First-principles data

Ag<sub>5</sub>Al [Cm] | r²SCAN | C<sub>abs</sub>/V of a small sphere in water (400–700 nm): 22 μm²/μm³ | C<sub>abs</sub>/V of a small sphere in water (700–1350 nm): 2.1 μm²/μm³